Formula	Space group	System	Functional	Remark	Formation energy [eV]
Zr₂TiGeO₈	C222, No. 21	neutral interstitial Ti, 48-atom cell, from the pure elements	DFT-PBEsol	-	0.39
InGa₂AlSe₄	P3m1, No. 156	neutral Ga-site vacancy (site 4 of 4), 48-atom cell, from the pure elements	PET-OMat-S+D3(BJ) (machine-learned potential)	-	2.19
BaZn2Si2	I4/mmm	neutral Ba vacancy, 25-atom cell, from the pure elements	DFT-r2SCAN	-	3.29
PdAuAg₄	C2/m, No. 12	neutral Au antisite on the Pd site, 36-atom cell, from the pure elements	DFT-r2SCAN	-	0.20
CdS	R3m, No. 160	neutral S-site vacancy (site 3 of 4), 32-atom cell, Cd-rich	PET-OMat-S (machine-learned potential)	-	1.36
Zr₂Fe₃Rh	P6₃/mmc, No. 194	neutral Zr antisite on the Fe site, 36-atom cell, from the pure elements	DFT-PBEsol	doubtful	1.09
MgPt₆Pd	Fm3̄m, No. 225	neutral Pt-site vacancy, 32-atom cell, from the pure elements	r2SCAN+SOC	doubtful	1.46
Al₃P₂Sb	Imm2, No. 44	neutral P-site vacancy, 54-atom cell, from the pure elements	DFT-PBEsol	doubtful	3.68